Calculated properties

* Zr2TiN (P63/mmc, #194): PBEsol energy of formation -0.90 eV/atom